Calculated properties

Task: estimate the PW6B95-D3(BJ)//ωB97X-D3(BJ) result for the gas-phase reaction MoH2Cp2 + Si(NH2)(OSiH3)3 → MoH2(NH2)Cp + Si(OSiH3)3(cyclo[CHCHCHCHCH]) (second reactant: a molecular model of an amino group on oxide; surface modeled: silicon oxynitride) (remark: not checked against measurements; the saddle lies below the separated products; another of the model's groups binds in the highest saddle, which may lie too low; part of the path wasn't followed, so the barrier may be higher).
Answer: Δ‡H at 298 K referenced to the separated reactants (singlet reaction path) 216.2 kJ mol⁻¹

Task: estimate the PW6B95-D3(BJ)//ωB97X-D3(BJ) result for the homogeneous gas-phase reaction in which Si(CH3)3(N(CH3)2) exchanges a ligand with SiCl(CH3)3 to yield SiCl(CH3)2(N(CH3)2) and Si(CH3)4 (remark: not checked against measurements).
Answer: enthalpy change at 298 K from the separated reactants to the singlet activated complex of step 1 of 2 211.2 kJ mol⁻¹

Task: estimate the PBE0-D3(BJ)//ωB97X-D3(BJ) result for the gas-phase silylation Cu(dmap)2 + SiH2Cl2 → Cu(SiHCl2)(dmap) + Hdmap (Hdmap: 1-dimethylamino-2-propanol, dmap: 1-dimethylamino-2-propoxide) (remark: not checked against measurements).
Answer: enthalpy of TS 1 of 2 at 298 K relative to the separated reactants, doublet surface 21.1 kJ mol⁻¹

Task: estimate the PBE0-D3(BJ)//ωB97X-D3(BJ) result for the gas-phase silylation Ni(dmap)2 + SiH2Cl2 → Ni(SiHCl2)(dmap) + Hdmap (Hdmap: 1-dimethylamino-2-propanol, dmap: 1-dimethylamino-2-propoxide) (remark: not checked against measurements).
Answer: enthalpy of the transition state at 298 K relative to the separated reactants for step 2 of 2 on the triplet pathway 34.0 kJ mol⁻¹

Task: estimate the PBE0-D3(BJ)//ωB97X-D3(BJ) result for the gas-phase reaction Ru(C2H5)Cp(CO)2 + Si(NH2)(OSiH3)3 → Ru(NHSi(OSiH3)3)Cp(CO)2 + C2H6 (second reactant: a molecular model of an amino group on oxide; surface modeled: silicon oxynitride) (remark: not checked against measurements).
Answer: enthalpy change at 298 K from the separated reactants to the singlet activated complex of step 2 of 3 72.2 kJ mol⁻¹

Task: estimate the PBE0-D3(BJ)//ωB97X-D3(BJ) result for the gas-phase ligand exchange Rh(CH2CHCH2)3 + Al(N(CH3)2)3 → Rh(CH2CHCH2)2(N(CH3)2) + Al(CH2CHCH2)(N(CH3)2)2 (remark: not checked against measurements).
Answer: enthalpy change at 298 K from the separated reactants to the singlet activated complex of step 1 of 2 51.5 kJ mol⁻¹

Q: What does PBE0-D3(BJ)//ωB97X-D3(BJ) give for the gas-phase formation of RhCl(CO)2 and Si(CH2CHCH2)(CH3)3 from Rh(CH2CHCH2)(CO)2 and SiCl(CH3)3 via ligand exchange (remark: not checked against measurements)?
A: The enthalpy change at 298 K from the separated reactants to the singlet activated complex of step 1 of 2 is 106.5 kJ mol⁻¹.

Task: estimate the CCSD(T)//ωB97X-D3(BJ) result for Ta(NH2)I4 + NH3 → Ta(NH2)2I3 + HI (gas-phase protonolysis) (remark: the same calculation in ωB97M-V missed its lab check on activation energies; its basis overbinds saddles with such heavy atoms, so the barrier is probably too low).
Answer: enthalpy change at 298 K from the separated reactants to the singlet activated complex of step 1 of 2 9.8 kJ mol⁻¹